First-principles data

compound	case	method	remark	shortest distance from the molecule's Ta to an inhibitor's H [Å]	z(Ta, precursor) − z(top heavy atom, undisturbed layer) [Å]	Q_Bader(adsorbate) [e]
non-crystalline SiO2 with 4.1 surface OH groups per square nanometer	(tert-butylimido)tris(dimethylamido)tantalum adsorbed on a full inhibitor layer of (dimethylamino)trimethylsilane (bound by SiMe3(NMe2) + H* → SiC3H9* + C2H7N; 2.8 per nm²), 1.45 nm² periodic slab model	r²SCAN+rVV10	one patch of a glass that a learned potential made; the slab has a lower form	3.14	2.9	0.01
Ru (0001), bare	(tert-butylimido)tris(dimethylamido)tantalum adsorbed on a full inhibitor layer of butanethiol (bound by BuSH → C4H9S* + ½ H2; 5.7 per nm²), 1.57 nm² periodic slab model	r²SCAN+rVV10	-	3.25	3.7	0.02